Computed values

* S diffusion along the Σ17 (410)[001] symmetric tilt grain boundary in fcc Cu: RPBE (remark: the same calculation in r2SCAN missed its lab check) segregation energy from its most stable site in bulk Cu (negative if bound) -0.86 eV